Calculated properties

According to phonons alone in r2SCAN, at 300 K, La₃NiGa (No. 26) (spin-orbit: if heavy) has a phonon-limited electrical resistivity at room temperature (r2SCAN, including any spin-orbit correction) of 286.73 micro-ohm cm and an electronic mean free path ℓ at room temperature from r²SCAN, with any spin–orbit coupling correction included of 0.9 nm.
According to phonons alone in r2SCAN, at 300 K, LaIn3 (Pm-3m) (spin-orbit: if heavy) has a phonon-limited electrical resistivity at room temperature (r2SCAN, including any spin-orbit correction) of 18.19 micro-ohm cm and an electronic mean free path ℓ at room temperature from r²SCAN, with any spin–orbit coupling correction included of 7.4 nm.
At the the Boltzmann equation for a metal (on r2SCAN's electron-phonon coupling, with PBEsol's spin-orbit correction) level, WReCoB2 (Imm2) (spin-orbit: if heavy) shows a phonon-limited electrical resistivity at room temperature (r2SCAN, including any spin-orbit correction) of 37.96 micro-ohm cm, a smallest principal value of the phonon-limited resistivity tensor at room temperature of 28.56 micro-ohm cm, an electrical resistivity anisotropy ratio (max/min) of 2.03, an electronic mean free path ℓ at room temperature from r²SCAN, with any spin–orbit coupling correction included of 4.4 nm, a Drude relaxation time at room temperature (r2SCAN, with any spin-orbit correction) of 11.2 fs and an electrical resistivity of a square nanowire 8 nm wide at room temperature (r2SCAN, with any SOC correction) of 40.1 micro-ohm cm.
At the the Boltzmann equation for a metal (on r2SCAN's electron-phonon coupling, with PBEsol's spin-orbit correction) level, CsCl-type ScIr (spin-orbit: if heavy) shows a phonon-limited electrical resistivity at room temperature (r2SCAN, including any spin-orbit correction) of 4.73 micro-ohm cm, a minimum over directions of the phonon-limited resistivity ρ at room temperature (r2SCAN, with SOC correction if any) of 4.73 micro-ohm cm, a resistivity along the most resistive direction divided by that along the least resistive (r²SCAN, any spin-orbit correction included) of 1.00, an electronic mean free path ℓ at room temperature from r²SCAN, with any spin–orbit coupling correction included of 94.4 nm, a Drude relaxation time at room temperature (r2SCAN, with any spin-orbit correction) of 127.6 fs and an electrical resistivity of a square nanowire 8 nm wide at room temperature (r2SCAN, with any SOC correction) of 34.9 micro-ohm cm.
According to the Boltzmann equation for a metal (on r2SCAN's electron-phonon coupling, with PBEsol's spin-orbit correction), Ti₂Ta₃Mo₄ (No. 139) (spin-orbit: if heavy) has a phonon-limited electrical resistivity at room temperature (r2SCAN, including any spin-orbit correction) of 31.11 micro-ohm cm, a minimum over directions of the phonon-limited resistivity ρ at room temperature (r2SCAN, with SOC correction if any) of 25.53 micro-ohm cm, a resistivity along the most resistive direction divided by that along the least resistive (r²SCAN, any spin-orbit correction included) of 2.17, an electronic mean free path ℓ at room temperature from r²SCAN, with any spin–orbit coupling correction included of 2.4 nm, a Drude transport lifetime τtr at room temperature of 4.49 fs and an electrical resistivity of a square nanowire 8 nm wide at room temperature (r2SCAN, with any SOC correction) of 32.8 micro-ohm cm.
At the the Boltzmann equation for a metal (on r2SCAN's electron-phonon coupling, with PBEsol's spin-orbit correction) level, Pt3Cd2In2 (R-3m) (spin-orbit: if heavy) shows a phonon-limited electrical resistivity at room temperature (r2SCAN, including any spin-orbit correction) of 10.60 micro-ohm cm, a minimum over directions of the phonon-limited resistivity ρ at room temperature (r2SCAN, with SOC correction if any) of 8.39 micro-ohm cm, a resistivity along the most resistive direction divided by that along the least resistive (r²SCAN, any spin-orbit correction included) of 2.67, an electronic mean free path ℓ at room temperature from r²SCAN, with any spin–orbit coupling correction included of 16.9 nm, a Drude transport lifetime τtr at room temperature of 17.5 fs and an electrical resistivity of a square nanowire 8 nm wide at room temperature (r2SCAN, with any SOC correction) of 20.9 micro-ohm cm.
At the phonons alone in r2SCAN, at 300 K level, rock-salt YS (No. 225) (spin-orbit: if heavy) shows a phonon-limited electrical resistivity at room temperature (r2SCAN, including any spin-orbit correction) of 23.49 micro-ohm cm and an electronic mean free path ℓ at room temperature from r²SCAN, with any spin–orbit coupling correction included of 4.3 nm.
At the the Boltzmann equation for a metal (on r2SCAN's electron-phonon coupling, with PBEsol's spin-orbit correction) level, Sc2HfN3 (Immm) (spin-orbit: if heavy) shows a phonon-limited electrical resistivity at room temperature (r2SCAN, including any spin-orbit correction) of 10.09 micro-ohm cm, a minimum over directions of the phonon-limited resistivity ρ at room temperature (r2SCAN, with SOC correction if any) of 9.47 micro-ohm cm, a resistivity along the most resistive direction divided by that along the least resistive (r²SCAN, any spin-orbit correction included) of 1.11, an electronic mean free path ℓ at room temperature from r²SCAN, with any spin–orbit coupling correction included of 14.2 nm, a Drude relaxation time at room temperature (r2SCAN, with any spin-orbit correction) of 14.9 fs and an electrical resistivity of a square nanowire 8 nm wide at room temperature (r2SCAN, with any SOC correction) of 20.9 micro-ohm cm.
According to the Boltzmann equation for a metal (on r2SCAN's electron-phonon coupling, with PBEsol's spin-orbit correction), TaNi₅Zn₂ (No. 123) (spin-orbit: if heavy) has a phonon-limited electrical resistivity at room temperature (r2SCAN, including any spin-orbit correction) of 51.04 micro-ohm cm, a smallest principal value of the phonon-limited resistivity tensor at room temperature of 39.71 micro-ohm cm, an electrical resistivity anisotropy ratio (max/min) of 1.50, an electronic mean free path ℓ at room temperature from r²SCAN, with any spin–orbit coupling correction included of 4.0 nm, a Drude relaxation time at room temperature (r2SCAN, with any spin-orbit correction) of 11.3 fs and an electrical resistivity of a square nanowire 8 nm wide at room temperature (r2SCAN, with any SOC correction) of 51.3 micro-ohm cm.
At the phonons alone in r2SCAN, at 300 K level, Nb₃Mo₃Al₂ (No. 25) (spin-orbit: if heavy) shows a phonon-limited electrical resistivity at room temperature (r2SCAN, including any spin-orbit correction) of 110.77 micro-ohm cm and an electronic mean free path ℓ at room temperature from r²SCAN, with any spin–orbit coupling correction included of 1.5 nm.
According to the Boltzmann equation for a metal (on r2SCAN's electron-phonon coupling, with PBEsol's spin-orbit correction), Ta₅Re₃ (No. 229) (spin-orbit: if heavy) has a phonon-limited electrical resistivity at room temperature (r2SCAN, including any spin-orbit correction) of 7.43 micro-ohm cm, a minimum over directions of the phonon-limited resistivity ρ at room temperature (r2SCAN, with SOC correction if any) of 7.43 micro-ohm cm, a resistivity along the most resistive direction divided by that along the least resistive (r²SCAN, any spin-orbit correction included) of 1.00, an electronic mean free path ℓ at room temperature from r²SCAN, with any spin–orbit coupling correction included of 20.7 nm, a Drude transport lifetime τtr at room temperature of 24.0 fs and an electrical resistivity of a square nanowire 8 nm wide at room temperature (r2SCAN, with any SOC correction) of 27.4 micro-ohm cm.
At the phonons alone in r2SCAN, at 300 K level, BaSi (No. 63) (spin-orbit: if heavy) shows a phonon-limited electrical resistivity at room temperature (r2SCAN, including any spin-orbit correction) of 69.55 micro-ohm cm and an electronic mean free path ℓ at room temperature from r²SCAN, with any spin–orbit coupling correction included of 11.2 nm.